Formula; Space group; Case; Theory; Remark; Result
InGaZnO4; P2/m; P on O's site, with its cations ordered, on the O site with 3 In + 1 Zn neighbours at a mean 2.12 Å, net spin 0 μB at charge +7 and 1 μB at charge +6, in a metastable form at charge +7; HISS; "it has rearranged away from the named sites; one charge is never the lowest (negative U); an unsure charge correction; one vibration describes it poorly; from an extrapolated curve; such barriers missed their lab check, and real ones can be far lower"; "Marcus capture barrier (electron capture at charge +7) 0.23 eV; Marcus capture barrier (hole capture at charge +6) 0.02 eV"
monoclinic HfO2; -; niobium on the hafnium site adjacent to an oxygen vacancy defect, at the O site with 3 Hf neighbors (average distance 2.08 Å), spin moment 0 μB in the +3 charge state and 1 μB in the +2 charge state; DD-r2SCAN; "the pair isn't bound at some charges; such barriers missed their lab check, and real ones can be far lower"; Marcus capture barrier (electron capture at charge +3) 0.87 eV
diamond cubic Si; -; osmium in an interstitial position, net magnetization 1 μB (q = +1), 2 μB (q = 0); HISS; such barriers missed their lab check, and real ones can be far lower; Marcus capture barrier (hole capture at charge 0) 2.04 eV
beta-Ga2O3; -; copper on the gallium site, at the Ga site with 6 O neighbors (average distance 2.00 Å), spin moment 2 μB in the 0 charge state and 1 μB in the -1 charge state; r2SCAN; "the host also self-traps holes; such barriers missed their lab check, and real ones can be far lower"; Marcus capture barrier (hole capture at charge -1) 0.26 eV
β-Si3N4; P63/m; nitrogen self-interstitial, total magnetization (μB): 1 for q = -2, 0 for q = -3, metastable minimum for q = -2; DD-r2SCAN; "one charge is never the lowest (negative U); an unsure charge correction; such barriers missed their lab check, and real ones can be far lower"; Marcus capture barrier (hole capture at charge -3) 0.71 eV
wurtzite GaN; P63mc; silicon on the nitrogen site, net magnetization 0 μB (q = +3), 1 μB (q = +2); HISS; "it has rearranged away from the named sites; one charge is never the lowest (negative U); the same atoms are lower as another defect; such barriers missed their lab check, and real ones can be far lower"; "Marcus capture barrier (electron capture at charge +3) 0.86 eV; classical capture barrier from the configuration-coordinate curves (hole capture at charge +2) 0.55 eV; Marcus capture barrier (hole capture at charge +2) 0.48 eV"
4H-SiC; P63mc; Mg on Si's site next to a vacancy of C, on the hexagonal site of Si and the quasi-cubic site of C, net spin 1 μB at charge +1 and 0 μB at charge 0; HISS; such barriers missed their lab check, and real ones can be far lower; Marcus capture barrier (hole capture at charge 0) 0.01 eV
α-Al2O3; R-3c; bromine on the oxygen site, total magnetization (μB): 1 for q = +2, 0 for q = +1, metastable minimum for q = +1; HISS; "one charge is never the lowest (negative U); such barriers missed their lab check, and real ones can be far lower"; Marcus capture barrier (hole capture at charge +1) 0.00 eV
Ge-I; -; substitutional platinum, net magnetization 0 μB (q = 0), 1 μB (q = -1); r2SCAN; "the spin is unsure; the carrier changes its orbital on the way; such barriers missed their lab check, and real ones can be far lower"; Marcus capture barrier (electron capture at charge 0) 0.01 eV
hexagonal La2O3; P-3m1; Zn on La's site, net spin 1 μB at charge 0 and 0 μB at charge -1; HISS; "the same atoms are lower as another defect; the host also self-traps holes; such barriers missed their lab check, and real ones can be far lower"; Marcus capture barrier (hole capture at charge -1) 0.00 eV
monoclinic ZrO2; P21/c; silicon on the zirconium site, total magnetization (μB): 1 for q = +1, 0 for q = 0, metastable minimum for q = 0; r2SCAN; "it has rearranged away from the named sites; from an extrapolated curve; such barriers missed their lab check, and real ones can be far lower"; Marcus capture barrier (electron capture at charge +1) 1.38 eV
cubic In2O3; -; indium vacancy defect, at the In site with 6 O neighbors (average distance 2.19 Å), spin moment 3 μB in the +2 charge state and 2 μB in the +1 charge state; r2SCAN; "the same atoms are lower as another defect; the spin is unsure; one charge would lose its carrier to a band; the host also self-traps holes; from an extrapolated curve; such barriers missed their lab check, and real ones can be far lower"; Marcus capture barrier (hole capture at charge +1) 0.18 eV